{"formula": "NaCuNb2O6", "sg": "R3", "xc": "r2SCAN", "volumetric mass density [g/cm³]": 5.34, "energy relative to the most stable decomposition products [meV/atom]": 74, "cohesive energy Ec [eV/atom]": 5.88}
{"formula": "MgNiGa2", "sg": "Fm-3m", "xc": "r2SCAN", "volumetric mass density [g/cm³]": 6.40, "energy relative to the most stable decomposition products [meV/atom]": 247, "cohesive energy Ec [eV/atom]": 3.10, "DOS(EF) [per eV per atom]": 0.37}
{"formula": "K2Ba4Nb2O9(O2)", "sg": "P1", "xc": "r2SCAN", "volumetric mass density [g/cm³]": 4.99, "cohesive energy Ec [eV/atom]": 5.57}
{"formula": "Li2Ni3RuO8", "sg": "C2/m", "xc": "r2SCAN+U", "volumetric mass density [g/cm³]": 5.01, "DOS(EF) [per eV per atom]": 0.019}